DFT results

Ti–N bond cleavage in TiF3-NH2 (a cluster model of an oxidized titanium nitride surface) by H3PO4 in aqueous solution, 3 extra explicit H2O, [etchant] = 1 M, incoming ligand coordinates to the metal first by LC-ωPBE-D3(BJ)/SMD//B3LYP-D4 (remark: this method missed its lab check; includes the metal's uptake of water; the metal may hold too few waters) => complexation free energy at 25 °C (reactant complex minus separated reactants) -93.5 kJ mol⁻¹, Gibbs free energy of the first transition state (Ti-O bond formation) relative to the separated reactants at 25 °C -68.4 kJ mol⁻¹, ΔG(INT1) at 25 °C relative to separated reactants (scissile bond intact, incoming non-water ligand coordinated to the metal) -82.6 kJ mol⁻¹, ΔG(separated reactants → TS2) at 25 °C (H transfer) -70.5 kJ mol⁻¹, Gibbs free energy of the second intermediate (bond intact, new non-water ligand on the metal) relative to the separated reactants at 25 °C -116.5 kJ mol⁻¹, Gibbs free energy of TS3 (Ti-N bond cleavage and H transfer) relative to the separated reactants at 25 °C -65.9 kJ mol⁻¹
H3O⁺-assisted cleavage of the Si–O bond by H3PO4 in water for the Si(OSiH3)(OH)2-OH cluster model of SiO2, microsolvated by 3 additional H2O, c(preassociated etchant) = 1 mol/L, associative path by LC-ωPBE-D3(BJ)/SMD//B3LYP-D4 (remark: this method missed its lab check) => complexation free energy at 25 °C (reactant complex minus separated reactants) 25.1 kJ mol⁻¹, ΔG‡(TS1) relative to separated reactants (Si–O formation + 2 H transfers, 25 °C) 65.3 kJ mol⁻¹, G_rel of the 1st intermediate (adduct, T = 25 °C, referenced to separated reactants) 44.0 kJ mol⁻¹, relative free energy at 25 °C of the adduct formed as the second intermediate, with the sum of the isolated reactants set to zero 45.7 kJ mol⁻¹, Gibbs energy of the Si–O cleavage transition state (TS2) at 25 °C measured from the reactants at infinite separation 55.3 kJ mol⁻¹, Gibbs energy ΔG of the post-reactive complex relative to the reactants at infinite separation (25 °C) 27.5 kJ mol⁻¹
HF2⁻-mediated Si–Ge bond scission in the SiGe model cluster Si(GeH3)(OH)2-GeH3 in water, A-type (associative) path, +1 explicit H2O, 1 M etchant by LC-ωPBE-D3(BJ)/SMD//B3LYP-D4 (remark: this method missed its lab check; with so few waters the separated reactants lie too high, so the etchant seems too reactive) => complexation free energy at 25 °C (reactant complex minus separated reactants) 12.0 kJ mol⁻¹, Gibbs free energy of the first transition state (Si-F bond formation) relative to the separated reactants at 25 °C 53.5 kJ mol⁻¹, G_rel of the 1st intermediate (adduct, T = 25 °C, referenced to separated reactants) 33.9 kJ mol⁻¹, Gibbs energy of the Si–Ge cleavage transition state (TS2) at 25 °C measured from the reactants at infinite separation 64.2 kJ mol⁻¹, Gibbs free energy change at 25 °C from the separated reactants to the second intermediate, with the bond broken and a new group bonded to the central atom 42.4 kJ mol⁻¹, ΔG(separated reactants → TS3) at 25 °C with 2 H transfers in TS3 39.1 kJ mol⁻¹
Si-H cleavage by OH⁻(aq) in Si(SiH3)3-H (cluster model for Si), 1 M etchant, no further explicit water, associative path by PBE0-D3(BJ)/SMD//B3LYP-D4 (remark: this method missed its lab check; with so few waters the separated reactants lie too high, so the etchant seems too reactive) => complexation free energy at 25 °C (reactant complex minus separated reactants) 17.7 kJ mol⁻¹, G_rel of the intermediate (adduct, 25 °C, separated reactants as reference) -17.2 kJ mol⁻¹, G_rel of the second TS (Si–H bond rupture with H transfer, 25 °C, zero at the isolated reactants) 27.8 kJ mol⁻¹, Gibbs energy ΔG of the post-reactive complex relative to the reactants at infinite separation (25 °C) -66.9 kJ mol⁻¹
Si–O bond cleavage by H2O in the titanium silicate cluster SiF3-OTi(OH)3 in aqueous solution, +3 explicit H2O, pure H2O, associative by PBE0-D3(BJ)/SMD//B3LYP-D4 (remark: this method missed its lab check; includes the metal's uptake of water; the metal may hold too few waters; forms with a further bridge, which can be much lower, were left out) => complexation free energy at 25 °C (reactant complex minus separated reactants) 7.0 kJ mol⁻¹, Gibbs energy of activation for TS1 measured from the separated reactants (Si-O formation and H transfer, 25 °C) 39.6 kJ mol⁻¹, G_rel of the 1st intermediate (adduct, T = 25 °C, referenced to separated reactants) 1.4 kJ mol⁻¹, ΔG(separated reactants → TS2) at 25 °C (H transfer) 27.8 kJ mol⁻¹, relative free energy at 25 °C of the adduct formed as the second intermediate, with the sum of the isolated reactants set to zero 26.7 kJ mol⁻¹, Gibbs energy ΔG of the post-reactive complex relative to the reactants at infinite separation (25 °C) 10.1 kJ mol⁻¹
Si-N cleavage reaction in the SiN_x wet etch by aqueous H3PO4 (model cluster SiF3-N(SiH3)2), A-type (associative) path, +1 explicit H2O, 1 M etchant by ωB97M-V/SMD//B3LYP-D4 (remark: this method missed its lab check) => complexation free energy at 25 °C (reactant complex minus separated reactants) 25.8 kJ mol⁻¹, Gibbs free energy of the first transition state (Si-O bond formation) relative to the separated reactants at 25 °C 28.3 kJ mol⁻¹, G_rel of the 1st intermediate (adduct, T = 25 °C, referenced to separated reactants) 14.7 kJ mol⁻¹, ΔG(separated reactants → TS2) at 25 °C (H transfer) 42.6 kJ mol⁻¹, relative free energy at 25 °C of the adduct formed as the second intermediate, with the sum of the isolated reactants set to zero 12.2 kJ mol⁻¹, TS3 free energy vs. free reactants (Si-N bond rupture, 25 °C) 25.8 kJ mol⁻¹
reaction in water of the H2PO4⁻ anion with the silicon nitride model compound Si(OH)2F-NHSiH3 to break the Si–N bond, 3 additional explicit water molecules, 1 M etchant, associative mechanism by PBE0-D3(BJ)/SMD//B3LYP-D4 (remark: this method missed its lab check) => complexation free energy at 25 °C (reactant complex minus separated reactants) -7.8 kJ mol⁻¹, Gibbs free energy of the first transition state (Si-O bond formation) relative to the separated reactants at 25 °C 16.1 kJ mol⁻¹, G_rel of the 1st intermediate (adduct, T = 25 °C, referenced to separated reactants) 5.7 kJ mol⁻¹, ΔG(separated reactants → TS2) at 25 °C (H transfer) 28.2 kJ mol⁻¹, relative free energy at 25 °C of the adduct formed as the second intermediate, with the sum of the isolated reactants set to zero 0.2 kJ mol⁻¹, TS3 free energy vs. free reactants (Si-N bond rupture, 25 °C) 9.5 kJ mol⁻¹
the aqueous cleavage of the Ge-O bond of Ge(SiH3)3-OH (a cluster model of SiGe) by H3PO4, 3 further explicit waters, etchant at 1 mol/L, direct path with no adduct by ωB97M-V/SMD//B3LYP-D4 (remark: this method missed its lab check) => complexation free energy at 25 °C (reactant complex minus separated reactants) 15.0 kJ mol⁻¹, relative free energy of the TS (Ge-O formation, Ge-O cleavage and 2 H transfers, separated reactants = 0, 25 °C) 50.3 kJ mol⁻¹, Gibbs energy ΔG of the post-reactive complex relative to the reactants at infinite separation (25 °C) -2.7 kJ mol⁻¹
aqueous reaction in which H2O2 combined with HF oxidizes the silicon–silicon bond of Si(SiH3)3-SiH3 (a molecular model of silicon), 3 additional explicit water molecules, 1 M preassociated etchant, stepwise oxidation by ωB97M-V/C-PCM//B3LYP-D4 (remark: this method missed its lab check) => complexation free energy at 25 °C (reactant complex minus separated reactants) 32.6 kJ mol⁻¹, ΔG‡(TS1) relative to separated reactants (Si–F formation + 2 H transfers, 25 °C) 91.3 kJ mol⁻¹, Gibbs free energy change from the isolated reactants to the first intermediate, in which the bond remains intact, at 25 °C 91.8 kJ mol⁻¹, free energy of the Si–Si cleavage transition state TS2 at 25 °C relative to the reactants at infinite separation 99.8 kJ mol⁻¹, G_IM2 − ΣG(isolated reactants) at 25 °C (bond-cleaved intermediate with the vacated site unoccupied) 92.5 kJ mol⁻¹, Gibbs energy of the third transition state relative to the separated reactants (Si-O forms, O-O breaks and H transfer, 25 °C) 132.8 kJ/mol
aqueous cleavage of the Si-O bond of Si(OH)2-O in the ring Si(OH)2O(SiH2O)4 (a cluster model of SiO2) by HO2⁻ (keeping its O-O bond), 3 additional explicit water molecules, 1 M etchant, associative mechanism by LC-ωPBE-D3(BJ)/SMD//B3LYP-D4 (remark: this method missed its lab check) => complexation free energy at 25 °C (reactant complex minus separated reactants) -18.3 kJ mol⁻¹, Gibbs free energy of the first transition state (Si-O bond formation) relative to the separated reactants at 25 °C 26.1 kJ mol⁻¹, G_rel of the intermediate (adduct, 25 °C, separated reactants as reference) -3.5 kJ mol⁻¹, Gibbs energy of the Si–O cleavage transition state (TS2) at 25 °C measured from the reactants at infinite separation 40.7 kJ mol⁻¹, Gibbs energy ΔG of the post-reactive complex relative to the reactants at infinite separation (25 °C) 3.4 kJ mol⁻¹
aqueous cleavage of the Hf-O bond of Hf(OH)3-OY(OH)2(H2O) (a cluster model of doped or mixed HfO2) by F⁻, 3 extra explicit H2O, [etchant] = 1 M, incoming ligand coordinates to the metal first by r2SCAN-D4/SMD//B3LYP-D4 (remark: this method missed its lab check; includes the metal's uptake of water; the metal may hold too few waters; forms with a further bridge, which can be much lower, were left out) => complexation free energy at 25 °C (reactant complex minus separated reactants) -85.4 kJ mol⁻¹, Gibbs free energy of the first transition state (Hf-F bond formation) relative to the separated reactants at 25 °C -52.0 kJ mol⁻¹, Gibbs free energy of the intermediate (bond intact, new non-water ligand on the metal) relative to the separated reactants at 25 °C -104.3 kJ mol⁻¹, Gibbs energy of the Hf–O cleavage transition state (TS2) at 25 °C measured from the reactants at infinite separation -58.2 kJ mol⁻¹, Gibbs energy ΔG of the post-reactive complex relative to the reactants at infinite separation (25 °C) -85.7 kJ mol⁻¹
the aqueous cleavage of the Ge-O bond of Ge(OH)3-OGe(OH)3 (a cluster model of GeO2) by HF2⁻, 4 further explicit waters, etchant at 1 mol/L, associative path by r2SCAN-D4/SMD//B3LYP-D4 (remark: this method missed its lab check) => complexation free energy at 25 °C (reactant complex minus separated reactants) -11.4 kJ mol⁻¹, Gibbs free energy of the first transition state (Ge-F bond formation) relative to the separated reactants at 25 °C 7.0 kJ mol⁻¹, G_rel of the 1st intermediate (adduct, T = 25 °C, referenced to separated reactants) -13.2 kJ mol⁻¹, relative free energy at 25 °C of the adduct formed as the second intermediate, with the sum of the isolated reactants set to zero -8.1 kJ mol⁻¹, TS3 free energy vs. free reactants (Ge-O bond rupture, 25 °C) 6.5 kJ mol⁻¹, Gibbs energy ΔG of the post-reactive complex relative to the reactants at infinite separation (25 °C) -34.3 kJ mol⁻¹